DFT results

Task: estimate the HISS result for an O vacancy with added H and OH near the interface of SiO2 on the polar faces of 4H-SiC (a-SiO2, 0.9 Å from interface 1 with the Si-terminated (0001) face of 4H-SiC) (remark: one site in one model; one charge is only metastable; a lower structure may be missing; the same calculation in HSE06 missed its lab check).
Answer: transition level above valence band of 4H-SiC (0/-1) 4.09 eV, transition level above valence band of 4H-SiC (0/-2) 4.05 eV and transition level above valence band of 4H-SiC (-1/-2) 4.01 eV